First-principles data

## Pt on Si's site near the interface of pseudomorphic Si0.75Ge0.25 on Si(001), 2.1 Å into the Si0.75Ge0.25 from interface 1, at a site bonded to 4 Si
HSE results
remark: one site in one model; this method missed its lab check
Fermi-contact term A_iso for Pt-195, atom of highest spin density, q = +1: -317.6 MHz